First-principles data

A nanosheet of IScTe [Pmmn] (2 ML) was studied in rVV10, where its ionization energy equals 5.33 eV.